First-principles data

α-cristobalite SiO$_{2}$(101) surface with 4.9 single silanol groups per nm², band of the symmetric Si-Cl stretch of Cl bonded to Si (one mode per cell) at the reacting site after the step O-H* + Si(nPr)Cl3 → O-SiCl3* + C3H8, 1.6 nm² cell by rev-vdW-DF2 (remark: the product may have lower forms) => bond length averaged over the stretching bonds 2.039 angstrom
β-Si$_{3}$N$_{4}$(0001) with NH$_{2}$ and NH coverages of 6.0 and 6.0 nm⁻², band of the antisymmetric Si-N stretch of NH bonded to two Si (one mode per cell) at the reacting site after the step N-H* + SiPh(OMe)3 → N-SiPh(OMe)2* + MeOH, 1.5 nm² cell by PBEsol (remark: the product may have lower forms) => bond length averaged over the stretching bonds 1.719 angstrom